First-principles data

GGA-PBEsol predicts that a neutral native Ga interstitial (Ga_i) in BaZnGa [#187] (24-atom supercell, elemental reference states) has an energy of formation of 0.4 eV.

rev-vdW-DF2 predicts that a neutral As vacancy (VAs) in Ga2AlBAs4 [#111] (64-atom supercell, elemental reference states) (remark: doubtful: it includes the strain energy of another functional's geometry) has an energy of formation of 2.2 eV.